Computed values

Within r²SCAN, the (001) surface plane of iron trialuminide (P4₂/mnm, No. 136) (9.4 Å film) is found to have a γ_surf of 2.3 J m-2. Within r²SCAN, the (100) surface plane of Ba₃Al₄ (Immm, No. 71) (11.4 Å film) (remark: doubtful: it includes the strain energy of another functional's geometry) is found to have a γ_surf of 0.7 J m-2. The (10-10) surface of Mn2Ga2Ge (P-3m1) (3.5 Å film) was studied in PBEsol, where its γ_surf equals 1.8 J m-2. Within r²SCAN, the (100) surface plane of Ga₂Al₃O₈ (C2/m, No. 12) (9.0 Å film) is found to have a γ_surf of 1.2 J m-2.